First-principles data

[AM05] AlGa₅N₆ (P31m) (remark: doubtful: it includes the strain energy of another functional's geometry): formation energy per atom = -0.80 eV atom⁻¹
[PET-OMat-S (machine-learned potential)] Au2Ga2TeSe3 (C2): formation energy per atom = -0.30 eV atom⁻¹
[HSE06] Co₂SbAsTe₂ (P2₁): formation energy per atom = -0.20 eV atom⁻¹
[BEEF-vdW] AlMoB₄ (Immm): formation energy per atom = -0.22 eV atom⁻¹